Computed values

r2SCAN ΔSCF on r2SCAN+rVV10 geometries predicts that a surface Si atom (bonded to 3 N, and to C of the adsorbate; 0.2 Å below the adsorbate-free surface's top heavy atom) beside reacted SiMe3(NHSiMe3) (split into C5H16NSi2 (on N and Si) and CH3 (on Si)) on pristine (0001) facet of β-phase Si$_3$N$_4$ (adsorbed at an areal density of 0.67/nm²) (remark: its lab check passed, but had no case like this; the surface is metastable, as it has a lower form; other products may be lower) has a binding energy E$_b$ of the silicon 2p3/2 level with respect to the vacuum level of the surface without adsorbates (calibrated to one measured line) of 106.98 eV, a Si 2p3/2 CLS relative to the substrate component of 0.17 eV, an initial-state component of the Si 2p3/2 binding energy shift with respect to the substrate line of 0.12 eV and a final-state (screening) contribution to the Si 2p3/2 binding energy shift from the substrate line of 0.05 eV.